Crystal & Theory & Depth of the first electron [eV] & Correlation energy U [eV] & Binding energy [eV] \\
\hline
threefold vacancy beside Ti and Al in HfO2 at Δμ(O) = −0.4 eV & VASP (HSE06 single points, Freysoldt) & 2.33 & 1.29 & 1.71 \\